Task: estimate the PBEsol result for cleavage through a sheet of Zn on Co sites in the (0001) plane of Co [P63/mmc] (4.78 Zn per nm² or 1 per 4 primitive cells of the plane, neutral cell, cut between atomic planes 1.98 Å apart, with Zn on the relaxed surface after cleaving).
Answer: workfunction (of the face with Zn) 5.0 eV

Q: What does RPBE give for Ru(0001)?
A: The workfunction is 4.8 eV.